Computed values

We ran r2SCAN+rVV10 on rescaled r2SCAN geometries on bromine at an interstitial site (Br_i) in nickel monosilicide [No. 62] (Br on the Si site with the host atom pushed off it, p(Br2) = 1 bar, assuming no compound formation) (remark: not checked against measurements; the small cell strains the interstitial, raising its energy) and found that its log10 of the bromine solubility (atoms per host atom) at 100 °C is -77.7, its log10 of the bromine solubility (atoms per host atom) at 400 °C is -45.2 and its log10 of the bromine solubility (atoms per host atom) at 800 °C is -30.1.
We ran PBEsol on rescaled r2SCAN geometries on bromine at an interstitial site (Br_i) in ditantalum nitride [No. 162] (in equilibrium with Br2 at 1 bar, compound phases excluded) (remark: not checked against measurements; the lowest interstitial has a host atom off its site, which may take a high barrier to reach; in the undisturbed crystal it would dissolve less, bind to vacancies more strongly and perhaps move faster; the small cell strains the interstitial, raising its energy) and found that its log10 of the bromine solubility (atoms per host atom) at 100 °C is -104.0, its log10 of the bromine solubility (atoms per host atom) at 400 °C is -59.9 and its log10 of the bromine solubility (atoms per host atom) at 800 °C is -39.3.
We ran PBEsol on rescaled RPBE geometries on vacancy-trapped bromine in cobalt [No. 225] (1 bar Br2 atmosphere, ferromagnetic host with equilibrium vacancy content, ignoring any compound formation) (remark: not checked against measurements) and found that its log10 of the bromine solubility (atoms per host atom) at 100 °C is -36.4, its log10 of the bromine solubility (atoms per host atom) at 400 °C is -21.9 and its log10 of the bromine solubility (atoms per host atom) at 800 °C is -15.1.
We ran RPBE on rescaled r2SCAN geometries on bromine at an interstitial site (Br_i) in Al3Ni2 [No. 164] (Br_Ni plus the kicked-out Ni atom, p_HBr = p_H2 = 1 bar, competing compounds not considered) (remark: not checked against measurements; the lowest interstitial has a host atom off its site, which may take a high barrier to reach) and found that its log10 of the bromine solubility (atoms per host atom) at 100 °C is -55.7, its log10 of the bromine solubility (atoms per host atom) at 400 °C is -32.9 and its log10 of the bromine solubility (atoms per host atom) at 800 °C is -22.2.